Relaxed structures from a DFT study of Ga substituting for Al at the Σ7 (321)[-111] symmetric tilt grain boundary in fcc Al; one Ga atom per 0.30 nm² of boundary, pulled along its normal at 0 K with the lateral lattice held, 52-site bicrystal 4.9 Å across at its narrowest with boundaries 14 Å apart

They can include metastable forms, forms that only their symmetry keeps from distorting, and reference structures, such as a clean host or a free molecule. Many lattices were held, and may come from another functional. Learned potentials proposed many of the starting structures, and made any amorphous part.

A periodic cell (50 Al and 2 Ga atoms), relaxed in PBEsol with the lattice held, which leaves a tensile stress of 7.9 GPa along z:
52
Lattice="4.6375 4.338 0 -2.3188 4.338 0 0 0 33.1128" pbc="T T T"
Al 0.637 0.916 0.091
Al 2.68 6.671 0.355
Ga 0.613 3.739 0.631
Al 4.117 5.307 2.673
Al 1.584 3.903 3.221
Al 1.808 6.818 3.191
Al -0.474 5.613 4.353
Al -0.512 2.828 4.897
Al 4.075 4.346 5.501
Al 1.792 5.898 6.115
Al 1.766 3.113 6.676
Al -0.57 4.645 7.242
Al -0.563 1.859 7.868
Al 1.744 7.73 8.455
Al 1.734 4.939 9.069
Al 1.732 2.151 9.628
Al -0.595 3.705 10.248
Al 4.041 5.25 10.807
Al 1.706 6.793 11.41
Al 1.7 3.99 12.015
Al -0.609 5.533 12.642
Al -0.626 2.727 13.18
Al 3.982 4.271 13.758
Al 1.71 5.84 14.406
Al 1.623 3.014 14.996
Al -0.691 4.575 15.517
Al 1.681 7.747 16.646
Al -0.361 1.993 16.914
Ga 1.707 4.924 17.185
Al 2.836 7.696 19.23
Al 0.508 1.846 19.748
Al 0.735 4.761 19.775
Al 2.79 3.05 20.911
Al 2.829 5.835 21.454
Al -1.76 4.316 22.06
Al 0.524 2.765 22.672
Al 0.55 5.55 23.234
Al 2.885 4.017 23.801
Al 2.879 6.804 24.425
Al 0.572 0.933 25.012
Al 0.581 3.723 25.628
Al 0.584 6.511 26.187
Al 2.912 4.957 26.806
Al -1.725 3.412 27.365
Al 0.61 1.869 27.968
Al 0.617 4.672 28.572
Al 2.926 3.129 29.199
Al 2.943 5.935 29.737
Al -1.664 4.391 30.316
Al 0.608 2.822 30.964
Al 0.694 5.648 31.553
Al 3.009 4.088 32.074

A periodic cell (50 Al and 2 Ga atoms), relaxed in PBEsol with the lattice held, which leaves a tensile stress of 8.6 GPa along z:
52
Lattice="4.6375 4.338 0 -2.3188 4.338 0 0 0 33.9767" pbc="T T T"
Al 0.566 0.873 0.075
Al 2.603 6.594 0.429
Ga 0.559 3.701 0.578
Al -0.495 1.01 2.78
Al 1.535 3.907 3.165
Al 1.832 6.863 3.348
Al -0.425 5.673 4.522
Al -0.459 2.882 5.038
Al 4.124 4.409 5.691
Al 1.84 5.965 6.32
Al 1.801 3.166 6.891
Al -0.526 4.695 7.453
Al -0.516 1.908 8.11
Al 1.781 7.774 8.676
Al 1.773 4.984 9.318
Al 1.776 2.195 9.895
Al -0.569 3.748 10.512
Al 4.072 5.293 11.086
Al 1.739 6.835 11.711
Al 1.725 4.029 12.302
Al -0.578 5.571 12.953
Al -0.59 2.759 13.492
Al 3.998 4.294 14.078
Al 1.736 5.871 14.762
Al 1.653 3.043 15.373
Al -0.671 4.596 15.852
Al 1.749 7.791 17.063
Al -0.29 2.072 17.419
Ga 1.756 4.963 17.563
Al 2.81 7.655 19.769
Al 0.781 4.759 20.151
Al 0.482 1.801 20.339
Al 2.739 2.991 21.511
Al 2.772 5.782 22.027
Al -1.813 4.254 22.682
Al 0.473 2.698 23.309
Al 0.511 5.498 23.881
Al 2.838 3.969 24.444
Al 2.829 6.756 25.099
Al 0.53 0.89 25.666
Al 0.539 3.681 26.307
Al 0.535 6.468 26.884
Al 2.88 4.916 27.502
Al -1.76 3.371 28.076
Al 0.574 1.829 28.7
Al 0.587 4.635 29.29
Al 2.89 3.092 29.944
Al 2.902 5.904 30.481
Al -1.686 4.37 31.067
Al 0.576 2.793 31.752
Al 0.659 5.621 32.36
Al 2.984 4.067 32.843

A periodic cell (50 Al and 2 Ga atoms), relaxed in PBEsol with the lattice held, which leaves a tensile stress of 9.1 GPa along z:
52
Lattice="4.6375 4.338 0 -2.3188 4.338 0 0 0 34.8405" pbc="T T T"
Al 0.543 0.87 0.074
Al 2.586 6.557 0.471
Ga 0.555 3.706 0.558
Al -0.498 1.073 2.867
Al 1.5 3.942 3.178
Al 1.838 6.932 3.487
Al -0.404 5.74 4.676
Al -0.435 2.94 5.162
Al 4.161 4.478 5.885
Al 1.869 6.029 6.512
Al 1.811 3.212 7.087
Al -0.501 4.742 7.672
Al -0.493 1.95 8.362
Al 1.79 7.808 8.891
Al 1.786 5.015 9.564
Al 1.794 2.229 10.164
Al -0.571 3.774 10.767
Al 4.074 5.319 11.362
Al 1.745 6.858 12.01
Al 1.716 4.047 12.573
Al -0.58 5.589 13.265
Al -0.588 2.773 13.814
Al 3.975 4.29 14.394
Al 1.724 5.871 15.128
Al 1.649 3.041 15.766
Al -0.693 4.582 16.195
Al 1.764 7.794 17.494
Al -0.279 2.107 17.889
Ga 1.752 4.956 17.98
Al 2.81 7.587 20.287
Al 0.808 4.718 20.601
Al 0.471 1.726 20.914
Al 2.714 2.922 22.099
Al 2.742 5.721 22.585
Al -1.854 4.182 23.31
Al 0.44 2.632 23.934
Al 0.497 5.449 24.512
Al 2.809 3.919 25.097
Al 2.8 6.711 25.785
Al 0.517 0.853 26.313
Al 0.521 3.646 26.987
Al 0.513 6.434 27.587
Al 2.879 4.889 28.19
Al -1.767 3.342 28.785
Al 0.562 1.803 29.432
Al 0.591 4.615 29.996
Al 2.886 3.072 30.687
Al 2.893 5.889 31.237
Al -1.668 4.371 31.816
Al 0.583 2.792 32.548
Al 0.658 5.622 33.187
Al 3 4.081 33.618

A periodic cell (50 Al and 2 Ga atoms), relaxed in PBEsol with the lattice held, which leaves a tensile stress of 7.6 GPa along z:
52
Lattice="4.6375 4.338 0 -2.3188 4.338 0 0 0 35.7043" pbc="T T T"
Al 3.235 5.757 0.445
Ga 0.528 3.574 0.686
Al 3.137 5.417 3.328
Al 0.672 3.895 3.531
Al 0.931 6.953 4.153
Al 0.967 1.36 5.022
Al -1.272 2.97 5.586
Al 3.254 4.525 6.303
Al 0.943 6.053 6.884
Al 0.913 3.253 7.439
Al -1.395 4.795 7.989
Al 3.233 6.342 8.63
Al 3.224 3.523 9.177
Al 0.903 5.076 9.827
Al 0.918 2.282 10.376
Al -1.458 3.834 10.963
Al 3.193 5.382 11.559
Al 0.888 6.933 12.232
Al 0.859 4.085 12.691
Al 0.841 1.296 13.318
Al -1.414 2.849 13.965
Al 3.122 4.376 14.548
Al 0.803 5.907 15.014
Al 0.794 3.285 16.054
Al -1.577 4.847 16.221
Al 3.38 3.23 17.274
Al -0.927 2.897 18.291
Ga 1.775 5.085 18.537
Al -0.832 3.239 21.177
Al 1.634 4.763 21.383
Al 1.375 1.703 22.006
Al 1.338 7.297 22.874
Al 3.578 5.687 23.439
Al -0.948 4.132 24.157
Al 1.364 2.605 24.737
Al 1.393 5.405 25.291
Al 3.702 3.863 25.843
Al -0.926 2.316 26.484
Al -0.916 5.135 27.031
Al 1.406 3.582 27.681
Al 1.39 6.376 28.23
Al 3.767 4.824 28.817
Al -0.884 3.276 29.413
Al 1.419 1.724 30.087
Al 1.448 4.573 30.546
Al 1.467 7.363 31.171
Al 3.721 5.809 31.821
Al -0.814 4.282 32.403
Al 1.505 2.752 32.869
Al 1.512 5.371 33.914
Al 3.884 3.81 34.074
Al -1.075 5.428 35.126

A periodic cell (50 Al and 2 Ga atoms), relaxed in PBEsol with the lattice held, which leaves a tensile stress of 7.9 GPa along z:
52
Lattice="4.6375 4.338 0 -2.3188 4.338 0 0 0 36.5681" pbc="T T T"
Al 3.328 5.561 0.575
Ga 0.503 3.627 0.669
Al 3.182 5.33 3.491
Al 0.691 3.815 3.638
Al 0.981 6.883 4.341
Al 1.019 1.286 5.198
Al -1.209 2.898 5.77
Al 3.315 4.449 6.501
Al 1.002 5.975 7.086
Al 0.969 3.169 7.648
Al -1.34 4.706 8.196
Al 3.289 6.252 8.853
Al 3.274 3.433 9.4
Al 0.95 4.984 10.056
Al 0.972 2.191 10.613
Al -1.418 3.74 11.185
Al 3.23 5.29 11.797
Al 0.947 6.843 12.508
Al 0.896 3.982 12.928
Al 0.876 1.178 13.543
Al -1.345 2.748 14.293
Al 3.121 4.262 14.836
Al 0.811 5.8 15.299
Al -1.595 4.855 16.47
Al 0.78 3.303 16.629
Al 1.113 7.505 17.554
Al -1.018 3.101 18.856
Ga 1.791 5.031 18.947
Al -0.878 3.328 21.774
Al 1.612 4.842 21.924
Al 1.323 1.775 22.625
Al 1.285 7.372 23.482
Al 3.514 5.761 24.054
Al -1.01 4.21 24.784
Al 1.303 2.684 25.369
Al 1.335 5.49 25.932
Al 3.643 3.952 26.48
Al -0.985 2.407 27.136
Al -0.971 5.227 27.683
Al 1.354 3.675 28.338
Al 1.332 6.468 28.896
Al 3.721 4.92 29.469
Al -0.926 3.37 30.078
Al 1.357 1.817 30.792
Al 1.408 4.677 31.211
Al 1.43 7.482 31.826
Al 3.649 5.912 32.577
Al -0.816 4.399 33.122
Al 1.495 2.862 33.58
Al 3.902 3.8 34.755
Al 1.526 5.351 34.924
Al 1.192 1.156 35.836

A periodic cell (50 Al and 2 Ga atoms), relaxed in PBEsol with the lattice held, which leaves a tensile stress of 9.2 GPa along z:
52
Lattice="4.6375 4.338 0 -2.3188 4.338 0 0 0 35.0564" pbc="T T T"
Al 0.547 0.868 0.068
Al 2.591 6.551 0.47
Ga 0.564 3.706 0.555
Al -0.507 1.086 2.882
Al 1.491 3.948 3.192
Al 1.835 6.948 3.529
Al -0.405 5.748 4.715
Al -0.433 2.947 5.193
Al 4.168 4.49 5.937
Al 1.871 6.037 6.558
Al 1.809 3.217 7.135
Al -0.498 4.748 7.731
Al -0.492 1.954 8.422
Al 1.788 7.81 8.943
Al 1.787 5.018 9.626
Al 1.794 2.23 10.229
Al -0.577 3.773 10.827
Al 4.072 5.321 11.434
Al 1.741 6.859 12.083
Al 1.707 4.046 12.637
Al -0.584 5.59 13.343
Al -0.592 2.772 13.895
Al 3.961 4.284 14.47
Al 1.715 5.866 15.22
Al 1.64 3.036 15.868
Al -0.706 4.573 16.278
Al 1.759 7.792 17.598
Al -0.287 2.11 18.004
Ga 1.744 4.952 18.087
Al 2.81 7.577 20.41
Al 0.813 4.713 20.721
Al 0.469 1.715 21.054
Al 2.71 2.913 22.241
Al 2.74 5.715 22.721
Al -1.863 4.172 23.465
Al 0.435 2.624 24.088
Al 0.498 5.446 24.659
Al 2.805 3.914 25.261
Al 2.798 6.708 25.953
Al 0.521 0.853 26.473
Al 0.522 3.645 27.155
Al 0.513 6.431 27.762
Al 2.885 4.889 28.355
Al -1.762 3.341 28.959
Al 0.566 1.802 29.617
Al 0.6 4.615 30.171
Al 2.895 3.072 30.865
Al 2.899 5.888 31.425
Al -1.656 4.374 32.004
Al 0.594 2.794 32.742
Al 0.665 5.624 33.391
Al 3.01 4.084 33.808

A periodic cell (50 Al and 2 Ga atoms), relaxed in RPBE with the lattice held, which leaves a tensile stress of 0.2 GPa along z:
52
Lattice="4.6915 4.3885 0 -2.3458 4.3885 0 0 0 29.1288" pbc="T T T"
Ga 0.903 4.31 0.561
Al 1.035 1.56 0.668
Al -1.594 3.02 0.938
Al 3.361 4.687 1.992
Al 0.993 6.277 2.475
Al 0.982 3.339 3.067
Al -1.33 4.931 3.484
Al 3.341 6.547 4.072
Al 3.344 3.727 4.667
Al 0.995 5.278 5.18
Al 0.996 2.439 5.746
Al -1.338 4.027 6.274
Al 3.338 5.598 6.817
Al 1.006 7.162 7.362
Al 1.003 4.337 7.912
Al 1 1.512 8.449
Al -1.326 3.081 9.007
Al 3.344 4.648 9.547
Al 1.008 6.247 10.06
Al 1.021 3.39 10.654
Al -1.357 4.946 11.156
Al 3.362 6.515 11.737
Al 3.34 3.755 12.405
Al 1.007 5.361 12.705
Al 0.991 2.353 13.398
Al -1.277 3.968 13.846
Ga 1.441 4.461 15.126
Al 1.307 7.211 15.234
Al 3.937 5.75 15.5
Al -1.02 4.082 16.556
Al 1.348 2.493 17.039
Al 1.359 5.43 17.631
Al 3.671 3.838 18.049
Al -1.001 2.222 18.637
Al -1.004 5.042 19.231
Al 1.346 3.491 19.745
Al 1.344 6.33 20.311
Al 3.679 4.742 20.839
Al -0.998 3.171 21.381
Al 1.335 1.607 21.927
Al 1.338 4.432 22.477
Al 1.34 7.258 23.014
Al 3.667 5.688 23.572
Al -1.004 4.121 24.112
Al 1.333 2.521 24.625
Al 1.32 5.379 25.218
Al 3.697 3.824 25.721
Al -1.022 2.254 26.301
Al -1 5.016 26.968
Al 1.332 3.409 27.27
Al 1.35 6.418 27.964
Al 3.618 4.803 28.411

A periodic cell (50 Al and 2 Ga atoms), relaxed in RPBE with the lattice held, which leaves a tensile stress of 2.9 GPa along z:
52
Lattice="4.6915 4.3885 0 -2.3458 4.3885 0 0 0 30.0027" pbc="T T T"
Al 1.063 1.535 0.665
Ga 0.944 4.294 0.656
Al 3.057 7.375 0.678
Al 3.51 4.757 2.062
Al 1.166 6.332 2.581
Al 1.155 3.395 3.203
Al -1.171 4.989 3.602
Al 3.508 6.598 4.242
Al 3.518 3.78 4.828
Al 1.155 5.33 5.365
Al 1.163 2.489 5.945
Al -1.181 4.074 6.49
Al 3.495 5.643 7.04
Al 1.161 7.208 7.607
Al 1.157 4.383 8.162
Al 1.151 1.558 8.716
Al -1.182 3.124 9.283
Al 3.493 4.692 9.834
Al 1.15 6.278 10.378
Al 1.158 3.437 10.959
Al -1.205 4.987 11.495
Al 3.497 6.557 12.081
Al 3.486 3.778 12.725
Al 1.158 5.372 13.115
Al 1.147 2.432 13.744
Al -1.19 4.009 14.263
Al -0.718 1.398 15.681
Ga 1.393 4.481 15.658
Al 1.275 7.239 15.667
Al -1.171 4.017 17.063
Al 1.173 2.442 17.582
Al 1.183 5.379 18.206
Al 3.51 3.786 18.603
Al 3.522 6.564 19.242
Al -1.18 4.995 19.829
Al 1.182 3.445 20.366
Al 1.175 6.285 20.945
Al 3.518 4.699 21.491
Al -1.158 3.13 22.042
Al 1.176 1.565 22.607
Al 1.181 4.39 23.163
Al 1.186 7.215 23.717
Al 3.52 5.649 24.284
Al -1.156 4.08 24.835
Al 1.187 2.494 25.379
Al 1.179 5.336 25.96
Al 3.544 3.786 26.496
Al -1.16 2.215 27.084
Al -1.148 4.994 27.726
Al 1.181 3.4 28.116
Al 1.191 6.34 28.745
Al 3.527 4.762 29.265

A periodic cell (50 Al and 2 Ga atoms), relaxed in RPBE with the lattice held, which leaves a tensile stress of 4.6 GPa along z:
52
Lattice="4.6915 4.3885 0 -2.3458 4.3885 0 0 0 30.8766" pbc="T T T"
Al 1.074 1.531 0.687
Ga 0.967 4.299 0.674
Al 3.028 7.358 0.691
Al 3.534 4.769 2.123
Al 1.203 6.339 2.696
Al 1.187 3.425 3.306
Al -1.15 5.01 3.721
Al -1.154 2.22 4.39
Al 3.543 3.79 4.979
Al 1.177 5.337 5.537
Al 1.185 2.498 6.119
Al -1.164 4.076 6.686
Al 3.514 5.644 7.252
Al 1.17 7.208 7.829
Al 1.165 4.383 8.397
Al 1.161 1.558 8.965
Al -1.182 3.121 9.542
Al 3.496 4.689 10.106
Al 1.147 6.267 10.674
Al 1.154 3.428 11.257
Al -1.212 4.975 11.814
Al 3.486 6.545 12.404
Al 3.482 3.754 13.071
Al 1.145 5.34 13.487
Al 1.129 2.426 14.097
Al -1.201 3.997 14.671
Al -0.682 1.413 16.122
Ga 1.38 4.47 16.114
Al 1.272 7.239 16.116
Al -1.195 4 17.562
Al 1.139 2.432 18.134
Al 1.156 5.345 18.743
Al 3.491 3.758 19.163
Al 3.496 6.55 19.828
Al -1.2 4.98 20.417
Al 1.165 3.433 20.975
Al 1.159 6.272 21.557
Al 3.508 4.694 22.126
Al -1.17 3.126 22.69
Al 1.175 1.563 23.267
Al 1.18 4.388 23.835
Al 1.184 7.214 24.404
Al 3.529 5.651 24.98
Al -1.149 4.083 25.545
Al 1.2 2.505 26.113
Al 1.194 5.344 26.695
Al 3.56 3.797 27.253
Al -1.138 2.227 27.841
Al -1.133 5.018 28.512
Al 1.204 3.432 28.924
Al 1.22 6.346 29.538
Al 3.55 4.777 30.11

A periodic cell (50 Al and 2 Ga atoms), relaxed in RPBE with the lattice held, which leaves a tensile stress of 5.6 GPa along z:
52
Lattice="4.6915 4.3885 0 -2.3458 4.3885 0 0 0 31.7504" pbc="T T T"
Ga 0.844 4.277 0.568
Al 2.909 7.269 0.937
Al 0.928 1.472 1.085
Al 3.284 4.61 2.213
Al 0.966 6.19 2.81
Al 0.913 3.326 3.401
Al -1.423 4.886 3.915
Al 3.266 6.474 4.543
Al 3.256 3.65 5.114
Al 0.904 5.205 5.708
Al 0.904 2.365 6.282
Al -1.448 3.935 6.885
Al 3.235 5.499 7.448
Al 0.885 7.065 8.031
Al 0.885 4.241 8.604
Al 0.877 1.415 9.186
Al -1.469 2.976 9.772
Al 3.208 4.545 10.365
Al 0.853 6.12 10.926
Al 0.859 3.282 11.513
Al -1.511 4.829 12.081
Al 3.185 6.392 12.681
Al 3.202 3.586 13.37
Al 0.85 5.164 13.794
Al 0.819 2.284 14.384
Al -1.447 3.88 15.038
Ga 1.505 4.498 16.444
Al -0.56 1.51 16.813
Al 1.422 7.305 16.968
Al -0.937 4.167 18.092
Al 1.38 2.587 18.69
Al 1.433 5.449 19.281
Al 3.769 3.889 19.794
Al -0.92 2.301 20.422
Al -0.911 5.125 20.993
Al 1.441 3.57 21.588
Al 1.44 6.41 22.161
Al 3.792 4.84 22.764
Al -0.891 3.276 23.327
Al 1.459 1.71 23.91
Al 1.458 4.534 24.483
Al 1.466 7.36 25.065
Al 3.811 5.799 25.652
Al -0.866 4.229 26.243
Al 1.489 2.654 26.804
Al 1.481 5.491 27.392
Al 3.853 3.945 27.959
Al -0.844 2.38 28.559
Al -0.862 5.186 29.254
Al 1.491 3.609 29.668
Al 1.522 6.491 30.261
Al 3.785 4.895 30.918

A periodic cell (50 Al and 2 Ga atoms), relaxed in RPBE with the lattice held, which leaves a tensile stress of 5.9 GPa along z:
52
Lattice="4.6915 4.3885 0 -2.3458 4.3885 0 0 0 32.6243" pbc="T T T"
Ga 0.687 3.863 0.635
Al 2.764 6.819 1.152
Al 0.667 0.962 1.339
Al 3.044 4.17 2.443
Al 0.705 5.755 2.949
Al 0.615 2.903 3.525
Al -1.678 4.477 4.179
Al 2.989 6.048 4.741
Al 2.971 3.206 5.285
Al 0.639 4.772 5.899
Al 0.633 1.938 6.494
Al -1.727 3.497 7.096
Al 2.965 5.06 7.646
Al 0.617 6.629 8.258
Al 0.614 3.807 8.812
Al 0.609 0.982 9.405
Al 2.948 6.922 10.003
Al 2.946 4.101 10.599
Al 0.586 5.665 11.181
Al 0.569 2.848 11.735
Al -1.756 4.413 12.321
Al 2.915 5.944 12.921
Al 2.872 3.128 13.497
Al 0.636 4.762 14.253
Al 0.527 1.882 14.666
Al -1.788 3.419 15.134
Ga 1.65 4.92 16.95
Al -0.43 1.963 17.47
Al 1.669 7.82 17.65
Al -0.707 4.611 18.753
Al 1.633 3.026 19.262
Al 1.723 5.877 19.835
Al 4.016 4.303 20.491
Al -0.652 2.732 21.052
Al -0.634 5.574 21.595
Al 1.698 4.008 22.209
Al 1.704 6.841 22.805
Al 4.064 5.282 23.406
Al -0.627 3.719 23.957
Al 1.72 2.15 24.568
Al 1.723 4.972 25.123
Al 1.727 7.796 25.716
Al -0.612 1.856 26.313
Al -0.609 4.677 26.91
Al 1.751 3.113 27.492
Al 1.768 5.929 28.047
Al 4.094 4.364 28.633
Al -0.579 2.833 29.231
Al -0.536 5.649 29.808
Al 1.702 4.016 30.559
Al 1.81 6.894 30.978
Al 4.125 5.355 31.446

A periodic cell (50 Al and 2 Ga atoms), relaxed in RPBE with the lattice held, which leaves a tensile stress of 6.9 GPa along z:
52
Lattice="4.6915 4.3885 0 -2.3458 4.3885 0 0 0 33.4982" pbc="T T T"
Ga 0.679 3.844 0.673
Al 2.713 6.763 1.136
Al 0.608 0.922 1.412
Al 3.02 4.161 2.584
Al 0.671 5.736 3.048
Al 0.578 2.883 3.636
Al -1.702 4.467 4.328
Al 2.952 6.029 4.908
Al 2.931 3.177 5.44
Al 0.603 4.744 6.076
Al 0.594 1.91 6.68
Al -1.769 3.47 7.294
Al 2.921 5.031 7.855
Al 0.569 6.601 8.48
Al 0.567 3.779 9.045
Al 0.561 0.954 9.658
Al 2.896 6.893 10.259
Al 2.895 4.073 10.875
Al 0.534 5.629 11.461
Al 0.511 2.811 12.022
Al -1.81 4.377 12.633
Al 2.856 5.913 13.241
Al 2.81 3.09 13.797
Al 0.592 4.738 14.632
Al 0.464 1.855 15.001
Al 2.821 7.77 15.505
Ga 1.662 4.933 17.427
Al -0.374 2.013 17.886
Al 1.73 7.854 18.158
Al -0.682 4.614 19.332
Al 1.668 3.038 19.797
Al 1.761 5.892 20.383
Al 4.041 4.307 21.076
Al -0.613 2.746 21.654
Al -0.592 5.598 22.187
Al 1.735 4.032 22.824
Al 1.745 6.864 23.428
Al 4.108 5.305 24.042
Al -0.583 3.744 24.602
Al 1.769 2.174 25.226
Al 1.772 4.996 25.794
Al 1.778 7.82 26.405
Al -0.557 1.881 27.008
Al -0.556 4.7 27.621
Al 1.805 3.144 28.208
Al 1.828 5.963 28.769
Al 4.15 4.397 29.38
Al -0.519 2.86 29.991
Al -0.472 5.684 30.545
Al 1.754 4.041 31.36
Al 1.875 6.919 31.752
Al -0.481 1.004 32.256

A periodic cell (50 Al and 2 Ga atoms), relaxed in RPBE with the lattice held, which leaves a tensile stress of 7.3 GPa along z:
52
Lattice="4.6915 4.3885 0 -2.3458 4.3885 0 0 0 33.9351" pbc="T T T"
Ga 0.676 3.839 0.699
Al 2.692 6.739 1.121
Al 0.585 0.91 1.446
Al 3.016 4.165 2.657
Al 0.662 5.736 3.098
Al 0.571 2.881 3.697
Al -1.703 4.47 4.407
Al 2.944 6.026 4.994
Al 2.923 3.169 5.522
Al 0.598 4.735 6.17
Al 0.587 1.903 6.776
Al -1.778 3.463 7.395
Al 2.913 5.023 7.962
Al 0.558 6.593 8.594
Al 0.557 3.769 9.163
Al 0.55 0.944 9.785
Al 2.883 6.882 10.389
Al 2.885 4.063 11.017
Al 0.522 5.616 11.6
Al 0.496 2.796 12.163
Al -1.82 4.364 12.79
Al 2.839 5.902 13.402
Al 2.793 3.074 13.948
Al 0.599 4.738 14.854
Al 0.447 1.844 15.162
Al 2.801 7.756 15.695
Ga 1.662 4.94 17.68
Al -0.366 2.031 18.093
Al 1.74 7.862 18.409
Al -0.691 4.609 19.617
Al 1.663 3.037 20.062
Al 1.755 5.892 20.658
Al 4.03 4.301 21.368
Al -0.617 2.745 21.952
Al -0.596 5.6 22.483
Al 1.729 4.033 23.13
Al 1.741 6.866 23.735
Al 4.105 5.306 24.354
Al -0.585 3.745 24.924
Al 1.771 2.176 25.549
Al 1.773 4.997 26.126
Al 1.779 7.822 26.747
Al -0.552 1.883 27.351
Al -0.551 4.703 27.972
Al 1.809 3.148 28.565
Al 1.835 5.97 29.122
Al 4.157 4.402 29.746
Al -0.51 2.861 30.363
Al -0.463 5.688 30.914
Al 1.766 4.045 31.738
Al 1.89 6.922 32.133
Al -0.463 1.01 32.662
